DFT results

Pt2Se3 (space group C2/m, monoclinic), neutral interstitial Se (Se_{i}), selenium-rich, 30 atoms/cell by rev-vdW-DF2 => formation energy 2.38 eV
Pb4SSeTe2 (space group P2/m, monoclinic), neutral vacancy on the Pb sublattice (V_{Pb}) (next to 2 S, 1 Se and 3 Te), relative to the pure elements, supercell of 32 atoms by HSE06 hybrid DFT (remark: doubtful: it includes the strain energy of another functional's geometry) => formation energy 2.57 eV
TiWSi (space group Pnma, orthorhombic), neutral Si on the W site (Si_{W}), relative to the pure elements, supercell of 24 atoms by HSE06 hybrid DFT (remark: doubtful: it includes the strain energy of another functional's geometry) => formation energy 1.36 eV
MgMo4Ir5 (space group P4/mmm, tetragonal), neutral vacancy on the Mo sublattice (V_{Mo}) (site 2 of 2), relative to the pure elements, supercell of 40 atoms by DFT (PBEsol) => formation energy 3.36 eV